First-principles data

crystal; space group; case; method; remark; relaxation volume (charge +1, Fermi level at the valence band top) [Å³]; relaxation volume (charge +1, Fermi level at the conduction band bottom) [Å³]
bixbyite In2O3; Ia-3; interstitial Au, in the lowest form on its migration path; HSE06; not checked against measurements; 18.7; 24.7